Simulation summary

hydroxylated monoclinic HfO$_2$(-111) slab carrying 2.3 terminal OH groups, 2.3 bridging OH groups and 2.3 H$_2$O molecules per square nanometer of surface, surface Hf atom (bonded to 6 O, and to Cl of the adsorbate; 1.9 Å below the adsorbate-free surface's top heavy atom; one of 2 alike) beside reacted Si2Cl6 (split into Cl4Si2 (on O) and 2 × Cl (on Hf)), surface concentration Γ = 0.76 nm⁻²; r2SCAN ΔSCF on r2SCAN+rVV10 geometries (remark: its lab check passed, but had no case like this; other products may be lower; less sure for a transition metal in a compound); core-level Hf 4f7/2 binding-energy shift (relative to the substrate's own line) 0.09 eV; initial-state part of the Hf 4f7/2 shift (relative to the substrate's own line) 0.03 eV; final-state (screening) part of the Hf 4f7/2 shift (relative to the substrate's own line) 0.06 eV